Calculated properties

[one-shot HSE06 on r²SCAN+rVV10 orbitals and geometries] unsupported (100) nanosheet comprising 7 cationic layers of m-Hf0.5Zr0.5O2 (P21/c), plane-by-plane Hf/Zr ordering, uncovered surfaces (remark: not checked against measurements; the k-mesh can miss a band edge): depth of the valence band maximum below the higher of the two surface vacuum levels = 8.22 eV, ionisation energy on the lower-vacuum-level side = 7.99 eV, electron affinity χ on the side with the higher vacuum level = 3.06 eV, E_EA on the low-vacuum-level side of the slab = 2.83 eV, calculated band gap E_g (counting any surface states) = 5.16 eV
[r²SCAN+rVV10] a free-standing (111) film of 5 cation layers cut from polar orthorhombic (Pca21) ZrO2, polar axis c, with 1 × (O²⁻ added on the positive face and O²⁻ taken off on the negative face) per 46 Å² cell (remark: not checked against measurements; the k-mesh can miss a band edge): ionization energy I at the face with positive polarization charge = 6.18 eV, ionization potential of the negatively polarized surface = 5.99 eV, electron affinity (positive polarization face) = 2.20 eV, EA (negative polar face) = 2.01 eV, calculated band gap E_g (counting any surface states) = 3.99 eV
[one-shot HSE06 on r²SCAN+rVV10 orbitals and geometries] unsupported slab model of β-Ga2O3(100) built from 6 cation layers of the C2/m crystal, 1 H2O adsorbed per side per 35 Å², (2×1) surface unit cell, indices of the 12.2 × 3.0 × 5.8 Å bulk cell (remark: not checked against measurements; sensitive to the arrangement of H; the k-mesh can miss a band edge): ionisation energy (mean of both faces) = 7.41 eV, mean electron affinity of the two faces = 3.27 eV, calculated band gap E_g (counting any surface states) = 4.13 eV
[one-shot HSE06 on r²SCAN+rVV10 orbitals and geometries] unsupported (010) nanosheet comprising 6 cationic layers of m-HfO2 (P21/c), O → 2 Cl substitution, 1 per 26 Å² on each side (remark: not checked against measurements; the k-mesh can miss a band edge): ionisation energy (mean of both faces) = 8.96 eV, mean electron affinity of the two faces = 3.48 eV, calculated band gap E_g (counting any surface states) = 5.48 eV